Computed values

At the PBEsol (partly with r2SCAN force constants) + T-matrix and Boltzmann transport level, sodium at the gallium position in gallium antimonide GaSb (q = -2, Na relaxed off-site to a vacancy–interstitial-like geometry, no electron–phonon scattering, defect density 1e20 cm⁻³) (remark: the same calculation in r2SCAN missed its lab check on dopants that give free carriers; the defect's scattering is probably a little low; from a small supercell, whose images affect the defect strongly; the host's gap nearly or wholly closes in this functional) shows a relative lowering of the 300 K lattice thermal conductivity of 68 % and a Δ(1/κ) at 300 K of 71 m K/kW. According to HSE06 on r2SCAN geometries, an O atom (of a hydroxyl; neighbours In at 2.12 Å (which has 5 O), In at 2.19 Å (6 O); H at 0.988 Å; 0.99 Å from the defect) at interstitial H (charge +1; as a hydroxyl; nearest metals In at 2.5 Å, In at 2.6 Å, In at 2.7 Å, In at 2.8 Å and In at 3.0 Å) in amorphous In2O3 (a-In2O3) (remark: such values missed their lab check; a learned potential made the glass) has a C_Q (e²qQ/h) of ¹⁷O of -5.15 MHz and an EFG asymmetry parameter η of 0.18.